Computed values

SrCa3Po4 (space group Pm-3m, #221), (110) biaxial strain, ε = +1%; HSEsol; onset of strong absorption (10 per μm) 3.033 eV; reflectance at 589 nm 22.80 %; refractive index at 589 nm 2.828; extinction coefficient at 589 nm 0.000; refractive index at 193 nm 1.741; extinction coefficient at 193 nm 2.420
strontium hafnium platinum oxide Sr2HfPtO6 (space group Fm-3m, #225), under an applied pressure of 2.5 GPa; HSE06; onset of strong absorption (10 per μm) 5.113 eV; reflectance at 589 nm 12.63 %; refractive index at 589 nm 2.103; extinction coefficient at 589 nm 0.000; refractive index at 193 nm 2.790; extinction coefficient at 193 nm 0.478